DFT results

amorphous InGaZnO₄ with a low mass density of 4.75 g cm⁻³, H atom (neighbours Zn at 1.72 Å (which has 3 O), In at 2.20 Å (5 O), In at 2.21 Å (5 O); nearest O at 2.37 and 2.64 Å) at interstitial H (charge -1; as H on metal; nearest metals Zn at 1.7 Å, In at 2.2 Å, In at 2.2 Å, Ga at 2.9 Å and In at 3.3 Å)
functional: LAK on r²SCAN geometries
remark: such values missed their lab check, which had only other elements; a learned potential made the glass; usually not the lowest form at this charge; includes a lasting rearrangement of the glass
²H NMR quadrupolar coupling parameter C_Q: 0.046 MHz
quadrupole asymmetry parameter η: 0.42

amorphous 5:1:6 indium-gallium-zinc oxide, H atom (of a hydroxyl; nearest O at 0.991 and 1.71 Å; its O has Zn at 1.94 Å (which has 4 O), Zn at 2.22 Å (5 O), In at 2.26 Å (6 O)) at interstitial H (charge +1; as a hydroxyl; nearest metals Zn at 2.2 Å, Zn at 2.3 Å, Zn at 2.4 Å, In at 2.8 Å and In at 2.9 Å)
functional: r2SCAN
remark: such values missed their lab check, which had only other elements; a learned potential made the glass
²H NMR quadrupolar coupling parameter C_Q: 0.212 MHz
quadrupole asymmetry parameter η: 0.07